First-principles data

wurtzite GaN, scandium–cadmium complex (Sc_Ga–Cd_Ga), charge 0, spin 1/2, about Cs symmetry, nucleus: Cd with 4 N at 2.14 to 2.28 Å, part of the defect, 2.28 Å from the atom with the most spin by DD-PBE0 on HSE06 geometries (remark: the isotropic part lacks core polarization) => isotropic ¹¹¹Cd hyperfine coupling a 381 MHz, axial ¹¹¹Cd hyperfine coupling b (A∥ = a + 2b) -45.1 MHz